First-principles data

With HSE, we obtain for Sr on the Hf site in monoclinic hafnium oxide in P2$_1$/c (N↑ − N↓ equivalent to 2 μB at q = +2 and 1 μB at q = +1, higher-lying local minimum at q = +2) (remark: from an extrapolated curve; such values missed their lab check) a Franck–Condon shift d$_{FC}$ in charge state +2, from the geometry of charge state +1 of 1.16 eV and an electron–phonon coupling strength (Huang–Rhys factor) in charge state +2, from the geometry of charge state +1 of 40.